Simulation summary

formula & space group & system & method & remark & result & experimental value \\
\hline
tetragonal Nb₂MoRu₉ & #123 & -4.5% (110) biaxial strain & PET-OMat-S (machine-learned potential) & - & cell volume per atom 14 Å³ per atom & - \\
monoclinic LiFeAs₂O₇ & #5 & in the LiAlAs₂O₇ lattice & DFT-PBE & - & net magnetic moment μ 0.5 μ_B/atom & - \\
monoclinic ordered CoGe₀.₂₅Si₀.₇₅ & #4 & +2.4% [010] uniaxial strain & DFT-PBEsol & - & DOS near EF (about ±0.4 eV) 0.558 states/eV per atom; ΔE vs. the undeformed cell 4.167 meV atom⁻¹; axial stress under uniaxial loading (tensile positive) 4.991 GPa & - \\
tetragonal CsAgPb₂I₆ & #123 & - & DFT-PBEsol & - & density 5.036 g cm⁻³; ⟨dNN⟩ 3.298 Å; lattice parameter a 6.117 Å; c-axis length 12.48 Å; average nearest-neighbor distance at the 12-coordinate Ag site 4.015 Å & - \\
tetragonal CdPbBi₂ & #115 & - & DFT-PBE & - & Fermi velocity averaged over the Fermi surface 6.241 10⁵ m/s & - \\
In3Ga2P5 & R3m & -3% biaxial strain in the (0001) plane & DFT-PBEsol & - & lattice parameter a 3.910 Å; c-axis length 50.41 Å; density 4.768 g cm⁻³; ⟨dNN⟩ 2.401 Å; smallest first-neighbour distance of indium 2.470 Å; d_max from In to its first coordination shell 2.535 Å & - \\
rhombohedral Co₃PdSi₄ & #146 & - & DFT-PBE & - & heat of formation -0.5 eV/atom & - \\
orthorhombic FeGeSi & #46 & NSP calculation & DFT-PBE & doubtful: it includes the strain energy of another functional's geometry & E − EFM (reference started ferromagnetic) 101.2 meV per Fe atom & - \\
orthorhombic CrCoF₂Cl₂ & #65 & - & DFT (LDA) & - & cell volume per atom 14 Å³ per atom & - \\
hexagonal ZrCo₆Ge₆ & #191 & -0.8% (112̄0) biaxial strain & DFT (LDA) & - & lattice parameter a 4.926 Å; c-axis length 7.552 Å; density 9.151 g cm⁻³; ⟨dNN⟩ 2.387 Å; smallest first-neighbour distance of cobalt 2.359 Å; d_max from Co to its first coordination shell 2.579 Å & unstrained ZrCo6Ge6 (P6/mmm): a = 5.061, c = 7.808 Å (single crystal, X-ray diffraction), density = 8.45 g/cm³ \\
Ir2Ni6GeSi7 & Pm & - & SevenNet-l3i5 (machine-learned potential) & - & frequency of the lowest Γ-point optical mode (negative values denote imaginary frequencies) 75.55 cm⁻¹ & - \\
ordered W₀.₅Mo₀.₅O₃ & - & 2D sheet, biaxially strained in plane by +2.4% & PET-OMAD-S (machine-learned potential) & - & ΔE vs. the undeformed cell 18.33 meV atom⁻¹; mean normal membrane stress (tension positive) 6.767 N/m & - \\
hexagonal SnNbTe₄ & #187 & at a pressure of 4 GPa & rev-vdW-DF2 & - & DOS near EF (about ±0.2 eV) 0.892 states/eV per atom & - \\
monoclinic HfCoIr₂Si₄ & #6 & -1.5% (001) biaxial strain & PET-MAD-S 1.6 (machine-learned potential) & - & ΔE vs. the undeformed cell 6.481 meV atom⁻¹; avg. in-plane stress (+ = tension) -4.904 GPa & - \\
tetragonal Re₂AgGa & #123 & - & DFT-r2SCAN & - & DOS near EF (about ±0.2 eV) 0.848 states/eV per atom; Fermi velocity averaged over the Fermi surface 4.536 10⁵ m/s & - \\
monoclinic SnCdO₂ & #8 & - & PBE+D3(BJ) & - & average nearest-neighbor distance at the 4-coordinate Cd site 2.313 Å & - \\
wurtzite AlSb & - & +1.5% (0001) biaxial strain, out-of-plane dimension fixed & PBE+D3(BJ) & - & ΔE vs. the undeformed cell 5.275 meV atom⁻¹; avg. in-plane stress (+ = tension) 1.863 GPa & - \\
monoclinic ZrTiCo₂Si₄ & #6 & +3% (100) biaxial strain, out-of-plane dimension fixed & DFT-PBEsol & - & DOS near EF (about ±0.2 eV) 0.548 states/eV per atom; ΔE vs. the undeformed cell 28.75 meV atom⁻¹; avg. in-plane stress (+ = tension) 10.86 GPa & - \\
Cd4HgS5 & Imm2 & +2% biaxial strain in the (001) plane & Stillinger-Weber (force field) & without LO-TO splitting & highest-frequency Γ mode without LO–TO splitting 375 cm⁻¹ & - \\
tetragonal PbGeO₂ & #99 & - & r²SCAN+rVV10 & - & reciprocal of the direction-averaged inverse hole effective mass 1.083 mₑ & - \\
orthorhombic ordered AlP₀.₂₅Sb₀.₇₅ & #25 & +1% (001) biaxial strain & DFT-PBEsol & doubtful & reciprocal of the direction-averaged inverse hole effective mass 0.351 mₑ & - \\
HfTiSe₂Te₂ & - & 2D sheet & DFT-PBEsol & doubtful & vacuum work function 5.0 eV & - \\
cubic Hg₃Sb₂ & #224 & - & DFT-PBEsol & - & cell volume per atom 31 Å³ per atom & - \\
MoS₂ & - & 2D sheet, uniaxial strain εxx = -1.5%, x ∥ shortest lattice vector & REBO (force field) & without LO-TO splitting & highest-frequency Γ mode without LO–TO splitting 504 cm⁻¹ & - \\